Mg5CrAs4 (P-3m1)
functional: r²SCAN+rVV10
V/N: 20 Å^3/atom

SrMn2P2 (Pnma)
functional: r²SCAN+rVV10
largest local moment: 3.78 Bohr magnetons
saturation magnetisation μ_0M_s: 0.00 T
energetic preference for ferromagnetism over the lowest-lying alternative ordering: -419 meV per magnetic atom

Sr4S3 (I-43d, no. 220)
functional: r2SCAN meta-GGA
V/N: 27 Å^3/atom

YCoC (P42/mmc, no. 131)
functional: DFT (PBEsol)
shear modulus G: 64 GPa
Young's modulus E: 168 GPa

Ti5MoC2N4 (R3m, no. 160)
functional: the RPA on the bulk modulus (on r²SCAN's orbitals)
RPA bulk modulus: 292 GPa

SrZn2MoN4 (I-42m, no. 121)
functional: r2SCAN meta-GGA
net magnetic moment μ: 0.0 μB/atom

β-lithium arsenate
functional: diffusion Monte Carlo on cohesion (with LDA's fixed nodes, against r²SCAN)
change in cohesive energy on going from DFT to diffusion QMC: 0.05 eV/atom

Ni11Ir (P4/mmm, no. 123), double counting: fixed, bands: r2scan, kelvin: 600
functional: r²SCAN+DMFT at 600 K with a fixed double counting
magnetic-ion contribution to the states at the poorer edge of the DMFT gap (0 if there is no gap or a wide band sets it): 0.00 %

Cs31Ti8O31 (P1, no. 1)
functional: r²SCAN+U
density: 4.59 g/cm3
energy relative to competing phases: 52 meV atom⁻¹

VMn4B3 (I4/mcm), (100) surface
functional: r2SCAN meta-GGA
work function: 4.0 eV

VMnIn2 (P4/mmm, no. 123)
functional: r2SCAN meta-GGA
net magnetic moment μ: 0.0 μB/atom

Ru3Ge2 (P2/m)
functional: r2SCAN meta-GGA
V/N: 14 Å^3/atom

SnNbO3 (P21/c, no. 14)
functional: r²SCAN+rVV10
calculated E_gap: 0.0 eV

Co2GeTe5 (Pnma, no. 62)
functional: r²SCAN+rVV10
net magnetic moment μ: 0.0 μB/atom

NiZrSe5 (P21/m, no. 11)
functional: r²SCAN+rVV10
ΔEf: -0.8 eV/atom

SrZr2As3 (P-3m1, no. 164)
functional: SCAN
V/N: 23 Å^3/atom